First-principles data

[DFT (r2SCAN)] LaAgO2 (space group P63/mmc), at 300 K: median heat-carrier MFP = 110 nm, κ-weighted median phonon speed = 2.5 km s⁻¹, median τ of heat-carrying phonons = 40 ps